At the DFT-PBEsol level, c-silicon(111) surface (12.5 Å film, hydrogen-capped) shows a distance between the slab's top and bottom atomic planes, not counting H of 10.14 angstrom and a minimum pair distance r_min (H atoms omitted) of 2.346 angstrom. According to DFT-PBE, ordered Si0.5Ge0.5(11-20) surface (space group P3m1, No. 156) (7.9 Å film, hydrogen-capped) has a distance between the slab's top and bottom atomic planes, not counting H of 5.905 angstrom and a minimum pair distance r_min (H atoms omitted) of 2.352 angstrom. At the DFT-r2SCAN level, the (110) surface of diamond-cubic Ge (space group Fd-3m) (18.3 Å film, hydrogen-capped) shows a distance between the slab's top and bottom atomic planes, not counting H of 15.96 angstrom and a minimum pair distance r_min (H atoms omitted) of 2.435 angstrom. According to DFT (LDA), the (10-10) surface of 4H-SiC (space group P63mc) (10.7 Å film, hydrogen-capped) has a distance between the slab's top and bottom atomic planes, not counting H of 9.703 angstrom and a minimum pair distance r_min (H atoms omitted) of 1.865 angstrom. According to DFT-PBEsol, ordered Sn0.25Ge0.75(11-20) surface (space group P3m1, No. 156) (4.2 Å film, hydrogen-capped) has a distance between the slab's top and bottom atomic planes, not counting H of 2.144 angstrom and a minimum pair distance r_min (H atoms omitted) of 2.425 angstrom.